{"formula": "CuTi3O", "sg": "Cmcm, #63", "xc": "r2SCAN+rVV10", "shear modulus of elasticity [GPa]": 96, "modulus of elasticity [GPa]": 244}
{"formula": "CdV2C", "sg": "P63/mmc, #194", "xc": "r²SCAN", "shear modulus of elasticity [GPa]": 85, "modulus of elasticity [GPa]": 210}
{"formula": "ordered Mg0.5Cd0.5FeTiP3O12", "sg": "R3, #146", "xc": "r2SCAN+U", "shear modulus of elasticity [GPa]": 61, "modulus of elasticity [GPa]": 158}
{"formula": "Mg2NbN3", "sg": "C2/c", "xc": "r2SCAN+rVV10", "shear modulus of elasticity [GPa]": 76, "modulus of elasticity [GPa]": 196}
{"formula": "InAsSe", "sg": "C2/m", "xc": "r2SCAN+rVV10", "shear modulus of elasticity [GPa]": 15, "modulus of elasticity [GPa]": 39}
{"formula": "BiTbSe3", "sg": "R3m, #160", "xc": "r2SCAN+rVV10", "shear modulus of elasticity [GPa]": 20, "modulus of elasticity [GPa]": 51}
{"formula": "CuCo14", "sg": "P42/mnm, #136", "xc": "r²SCAN", "shear modulus of elasticity [GPa]": 68, "modulus of elasticity [GPa]": 185}
{"formula": "Sc3Sb2S", "sg": "P-3m1, #164", "xc": "r2SCAN+rVV10", "shear modulus of elasticity [GPa]": 50, "modulus of elasticity [GPa]": 124}